Ti4VCo3 (space group Pmmm) by r2SCAN -> Ti 3d electron count per atom (filled states) 3.0, Ti 3d-band center vs. EF (occupied states) -2.05 eV, V 3d electron count per atom (filled states) 4.0, V 3d-band center vs. EF (occupied states) -1.62 eV, Co 3d electron count per atom (filled states) 7.8, Co 3d-band center vs. EF (occupied states) -2.51 eV
HgCsIBr2 (space group #11) by r2SCAN+rVV10 -> Br 4p electron count per atom (filled states) 5.6, occupied Br 4p band centre relative to the VBM -1.22 eV
C22H44N2O4 (space group #2) by r2SCAN+rVV10 -> C 2p electron count per atom (filled states) 2.9, occupied C 2p band centre relative to the VBM -4.22 eV, H 1s electron count per atom (filled states) 0.7, occupied H 1s band centre relative to the VBM -4.50 eV, O 2p electron count per atom (filled states) 4.5, occupied O 2p band centre relative to the VBM -3.31 eV
IrNi3Ge2 (space group #26) by r2SCAN -> Ni 3d electron count per atom (filled states) 8.9, Ni 3d-band center vs. EF (occupied states) -2.08 eV, Ir 5d electron count per atom (filled states) 8.1, Ir 5d-band center vs. EF (occupied states) -3.43 eV, Ge 4s electron count per atom (filled states) 1.4, Ge 4s-band center vs. EF (occupied states) -10.21 eV
PuTl2Te2O8 (space group #2) by r2SCAN+rVV10 -> O 2p electron count per atom (filled states) 4.7, occupied O 2p band centre relative to the VBM -2.86 eV
BaCu3Se3 (space group Pm-3n) by r2SCAN -> Ba 5p electron count per atom (filled states) 6.0, Ba 5p-band center vs. EF (occupied states) -14.53 eV, Cu 3d electron count per atom (filled states) 9.7, Cu 3d-band center vs. EF (occupied states) -2.70 eV, Se 4p electron count per atom (filled states) 5.0, Se 4p-band center vs. EF (occupied states) -3.86 eV
CdAg2GeTe2Se2 (space group #42) by r2SCAN+rVV10 -> Ge 4p electron count per atom (filled states) 2.3, Te 5s electron count per atom (filled states) 1.8, Te 5s-band center vs. EF (occupied states) -11.46 eV, Te 5p electron count per atom (filled states) 4.6, Te 5p-band center vs. EF (occupied states) -2.83 eV, Se 4p electron count per atom (filled states) 4.7
CsN2H5 (space group #62) by r2SCAN -> Cs 5p electron count per atom (filled states) 6.0, occupied Cs 5p band centre relative to the VBM -8.31 eV, N 2p electron count per atom (filled states) 4.4, occupied N 2p band centre relative to the VBM -3.90 eV, H 1s electron count per atom (filled states) 0.5, occupied H 1s band centre relative to the VBM -6.61 eV
TaGdSi (space group #129) by r2SCAN -> Gd 5d electron count per atom (filled states) 2.2, Gd 5d-band center vs. EF (occupied states) -1.89 eV, Gd 4f electron count per atom (filled states) 7.0, Gd 4f-band center vs. EF (occupied states) -5.00 eV, Ta 5d electron count per atom (filled states) 4.0, Ta 5d-band center vs. EF (occupied states) -1.94 eV
Os3URb2O12 (space group #5) by r2SCAN -> Os 5d electron count per atom (filled states) 5.2, Os 5d-band center vs. EF (occupied states) -4.84 eV, O 2p electron count per atom (filled states) 4.8, O 2p-band center vs. EF (occupied states) -4.21 eV
K3PaV2O8 (space group C2/m) by r2SCAN -> V 3d electron count per atom (filled states) 3.1, occupied V 3d band centre relative to the VBM -4.43 eV, O 2p electron count per atom (filled states) 4.8, occupied O 2p band centre relative to the VBM -4.72 eV
RhCoTiSc (space group #99) by r2SCAN -> Sc 3d electron count per atom (filled states) 1.9, Sc 3d-band center vs. EF (occupied states) -2.36 eV, Ti 3d electron count per atom (filled states) 2.8, Ti 3d-band center vs. EF (occupied states) -2.55 eV, Co 3d electron count per atom (filled states) 7.8, Co 3d-band center vs. EF (occupied states) -2.43 eV